Computed values

crystal	system	method	remark	result
Sr-doped polar orthorhombic HfO2 (Pca2₁) with Sr on 6.25% of cation sites and charge-compensating vacancies on 3.12% of O sites	(001) film at +2% biaxial strain, one quasi-random Hf30Sr2O62 cell, lowest unconstrained path found for polarization reversal in 32 formula units	r²SCAN+rVV10	-	volume per cation site (at the transition state) 34.66 Å³; theoretical band gap (at the transition state) 4.37 eV
polar orthorhombic (Pca21) HfO2 with Ba on 6.25% of the cation sites and compensating vacancies on 3.12% of the O sites	clamped to the polar phase's (111) plane at -2% biaxial strain, in its own lowest orientation, one quasi-random Hf30Ba2O62 cell	r²SCAN+rVV10	-	volume per cation site 32.96 Å³; mean in-plane stress (positive if tensile) -8.2 GPa
polar Pca2₁ phase of HfO2 with 6.25 cat.% Sc and 3.12 cat.% Mo	stress-free, one quasi-random Hf29Sc2MoO64 cell, uniform polarization reversal with the polar and spacer layers swapping roles	r²SCAN+rVV10	another path to the same state is lower	volume per cation site (at the transition state) 35.03 Å³; theoretical band gap (at the transition state) 2.56 eV
Be-doped polar orthorhombic Hf0.5Zr0.5O2 (Pca2₁) with Be on 3.12% of cation sites and charge-compensating vacancies on 1.56% of O sites	clamped to the polar phase's (001) plane at 0% biaxial strain, in its own lowest orientation, one quasi-random Zr16Hf15BeO63 cell	r²SCAN+rVV10	-	volume per cation site 33.56 Å³; mean in-plane stress (positive if tensile) 0.0 GPa
NaCl-type GaN with 12.5% Be and 12.5% Ge substitution on the cation sublattice	stress-free, one quasi-random Ga36Be6Ge6N48 cell	r²SCAN+rVV10	-	volume per cation site 18.50 Å³
NaCl-type ZnO with 25% Li and 25% Al substitution on the cation sublattice	stress-free, one quasi-random Zn24Li12Al12O48 cell	r²SCAN+rVV10	-	volume per cation site 17.78 Å³
rock salt GaN with P on 2.08% of the anion sites	stress-free, Ga48PN47 cell	r²SCAN+rVV10	-	volume per cation site 18.96 Å³
orthorhombic antipolar ZrO2 (space group No. 61, Pbca) containing barium on 6.25% of its cation sites and charge-balancing oxygen vacancies on 3.12% of its O sites	clamped to the polar phase's (001) plane at -2% biaxial strain, in its own lowest orientation, one quasi-random Zr30Ba2O62 cell	r²SCAN+rVV10	-	volume per cation site 34.30 Å³; mean in-plane stress (positive if tensile) -0.2 GPa
La–Sc co-doped polar o-phase ZrO2 (Pca2_1) with La on 6.25% and Sc on 6.25% of cation sites, compensated by vacancies on 3.12% of O sites	stress-free, one quasi-random Zr28La2Sc2O62 cell	r²SCAN+rVV10	a more distorted form of the stress-free polar phase is lower	volume per cation site 34.54 Å³; mean polar displacement of the anions from their fluorite sites 0.251 Å
wurtzite-structure ZnO with 12.5% cation-site occupancy by gallium and 6.25% charge-compensating metal-site vacancies	stress-free, one quasi-random Zn39Ga6O48 cell, lowest unconstrained path found for polarization reversal in 48 formula units	r²SCAN+rVV10	-	volume per cation site (at the transition state) 23.56 Å³; c/a ratio (at the transition state) 1.577; theoretical band gap (at the transition state) 1.18 eV
polar orthorhombic (Pca21) ZrO2 with N on 3.12% of the anion sites and Cl on 3.12% of the anion sites	stress-free, Zr32O60N2Cl2 cell	r²SCAN+rVV10	-	volume per cation site 34.56 Å³; mean polar displacement of the anions from their fluorite sites 0.303 Å
Hf0.25Zr0.75O2 (Pca2₁) doped with Ti at 6.25% of the cation sublattice	stress-free, one quasi-random Zr23Hf7Ti2O64 cell, uniform polarization reversal through the tetragonal structure	r²SCAN+rVV10	-	volume per cation site (at the transition state) 33.61 Å³; theoretical band gap (at the transition state) 3.58 eV
wurtzite-type ZnO with cadmium substituted on 25% of the cation sites	(0001) film at +1% biaxial strain, one quasi-random Zn36Cd12O48 cell, lowest unconstrained path found for polarization reversal in 48 formula units	r²SCAN+rVV10	-	volume per cation site (at the transition state) 25.77 Å³; c/a ratio (at the transition state) 1.579; theoretical band gap (at the transition state) 0.80 eV
zinc blende ZnO with Mn on 8.33% of the cation sites	stress-free, one quasi-random Zn44Mn4O48 cell	r²SCAN+rVV10	-	volume per cation site 23.61 Å³; net spin moment of the cell (from a start with parallel spins) 20 μB